Calculated properties

Task: estimate the r2SCAN+U result for orthorhombic Mn₂UPuO₈ in Cmmm, no. 65.
Answer: formation energy -2.70 eV per atom

Q: What does r2SCAN meta-GGA give for trigonal Sr₂H₃I in P-3m1, no. 164?
A: The electron mass (in the ab plane) is 0.85 m_e and the electron mass (along c) is 0.43 m_e.

Q: What does r2SCAN meta-GGA give for monoclinic VAsP in C2/m, no. 12?
A: The permittivity at 633 nm (ε1) is 20 and the permittivity at 633 nm (ε2) is 17.

Task: estimate the r2SCAN meta-GGA result for Mg5Zn6 in Cmmm.
Answer: volume 17.4 Å³ per atom

Q: What does r2SCAN meta-GGA give for rhombohedral BaSc₂O(BO₃)₂ in R32, no. 155?
A: The formation energy is -3.17 eV per atom.

Q: What does r2SCAN meta-GGA give for rhombohedral Hf₈CN₄ in R-3m, no. 166?
A: The states at the Fermi level is 0.45 per eV per atom.

Q: What does r2SCAN+rVV10 give for Sr2PdSb2 in C2/m?
A: The shear modulus is 24.7 GPa, the Young's modulus is 63.5 GPa, the Poisson ratio is 0.28, the density is 5.96 g/cm³, the hydrostatic bulk modulus is 46.4 GPa and the universal anisotropy index is 0.60.

Q: What does r2SCAN meta-GGA give for tetragonal La₂Pd₄AuGa₃ in P-4m2, no. 115?
A: The mean Bader basin volume (La) is 21.9 Å³, the mean Bader basin volume (Pd) is 21.1 Å³, the mean Bader basin volume (Au) is 22.7 Å³ and the mean Bader basin volume (Ga) is 16.0 Å³.